Computed values

compound	space group	case	functional	remark	result
MnAu4Ag(110) surface	P4/mmm, No. 123	9.5 Å slab	HSEsol	not the ground state; doubtful: it includes the strain energy of another functional's geometry	surface energy 1.03 J/m2
NbSn2S3Se3	P3m1, No. 156	-	optB88-vdW	-	density of states within about 0.4 eV of the Fermi level 0.254 states/eV per atom
V2Si2O7	Fd-3m, No. 227	nitrogen on the oxygen site (N(O)) (next to 2 Si), substituted fraction x = 1/28	r2SCAN	-	lattice constant a 9.122 Å; mean distance from the doped site to its 2 nearest neighbours 1.800 Å; change in volume per atom 0.216 %
Ba5Bi2O2	P4/mmm, No. 123	-	r2SCAN	-	lattice constant a 5.395 Å; lattice constant c 10.67 Å
ZrTiB4	P6/mmm	(11-20) surface, 4.6 Å film	LDA	doubtful: it includes the strain energy of another functional's geometry	surface energy 4.09 J/m2
CaV2Ga4	I4/mmm, No. 139	-	HISS	-	density of states within about 0.4 eV of the Fermi level 0.322 states/eV per atom
ScTi2N3(010) surface	Immm, No. 71	4.3 Å slab	r2SCAN	-	work function 2.16 eV
Ga3AlSeTe5(010) surface	Cm, No. 8	6.2 Å slab	GAM	-	calculated smallest direct gap 1.310 eV
MgZr3O	Pm-3m, No. 221	boron on the oxygen site (BO), substituted fraction x = 1/8	MACE-MPA-0 (machine-learned potential)	-	substitution energy 4.96 eV
Ti2NSb(11-20) surface	P63/mmc, No. 194	8.0 Å slab	r2SCAN+SOC	-	density of states within about 0.2 eV of the Fermi level 0.610 states/eV per atom
PdP3 (palladium triphosphide)	Im-3, No. 204	arsenic on the phosphorus site (AsP), substituted fraction x = 1/24	PBEsol	-	substitution energy 0.33 eV
Ta2RuCoSi2	R-3m, No. 166	-	LDA	doubtful: it includes the strain energy of another functional's geometry	formation energy -0.17 eV/atom